{"formula": "tantalum pentoxide", "sg": "Pmmn", "case": "(010) slab, 6.6 Å slab", "xc": "revTPSS", "remark": "doubtful: it includes the strain energy of another functional's geometry", "E_surf [J/m2]": 0.77}
{"formula": "SrCoNiAs2", "sg": "I-4m2", "xc": "DFT-PBE", "lattice parameter a [Å]": 4.028, "unit-cell edge length c [Å]": 11.41, "volumetric mass density [g cm⁻³]": 6.368, "average nearest-neighbour interatomic distance [Å]": 2.542, "smallest interatomic separation [Å]": 2.358}
{"formula": "Mg3Zn2O5", "sg": "Immm", "case": "(010) surface, 8.6 Å film", "xc": "DFT-r2SCAN", "E_surf [J/m2]": 0.99}
{"formula": "La2FeO2S2", "sg": "C2/m", "xc": "DFT-PBEsol", "net magnetic moment μ [μ_B/atom]": 0.57}
{"formula": "BiOBr", "case": "sheet", "xc": "rSCAN", "conduction band minimum below the vacuum level [eV]": 4.82}
{"formula": "SrCaZrRuO6", "sg": "I-4", "xc": "DFT-PBEsol", "electronic DOS in a window of about ±0.4 eV centered on the Fermi energy [states/eV per atom]": 0.298, "spin polarisation of the electronic states near the Fermi level [%]": -64.76, "maximum spin magnetic moment on a single atom [μB]": 1.055}
{"formula": "TiSiC2", "sg": "R3m", "case": "N at the C position (next to 1 Si and 3 Ti), 1 out of 14", "xc": "DFT-PBE", "remark": "doubtful: the moment doesn't fit the electron count, so bands are partly filled on this k-mesh", "total magnetic moment per cell [μB]": 0.572, "maximum spin magnetic moment on a single atom [μB]": 0.090}
{"formula": "NaCl-type barium sulfide", "case": "(110) slab, 11.4 Å slab", "xc": "DFT-r2SCAN", "remark": "doubtful: it includes the strain energy of another functional's geometry", "E_surf [J/m2]": 0.75}
{"formula": "Pd6GeSi2", "sg": "P3", "case": "Al at the Si position (site 1 of 2), 1 out of 6", "xc": "DFT-PBE", "substitution energy [eV]": -0.41}
{"formula": "Hf3Ti2N5", "sg": "C2/m", "xc": "PET-MAD-S 1.6 (machine-learned potential)", "atomic volume [Å³/atom]": 10.9}
{"formula": "Pt2SSeTe2", "sg": "P3m1", "xc": "PBE+D3(BJ)", "atomic volume [Å³/atom]": 21.2}
{"formula": "CdHfO3", "sg": "C2/m", "case": "(001) surface, 21.2 Å film", "xc": "HSE06@PBE", "calculated minimum vertical band gap [eV]": 3.979}
{"formula": "LaPd2Ge2", "sg": "I4/mmm", "case": "(100) surface, 8.7 Å film", "xc": "DFT-r2SCAN", "work function Φ [eV]": 4.01}
{"formula": "WMoO4", "sg": "Cmmm", "case": "(100) slab, 10.5 Å slab", "xc": "PW91", "electronic DOS in a window of about ±0.2 eV centered on the Fermi energy [states/eV per atom]": 0.411}
{"formula": "Si3H", "sg": "P-3m1", "xc": "DFT (LDA)", "atomic volume [Å³/atom]": 17.2}
{"formula": "GeSi4C5", "sg": "I-4m2", "xc": "GFN1-xTB (tight binding)", "atomic volume [Å³/atom]": 11.5}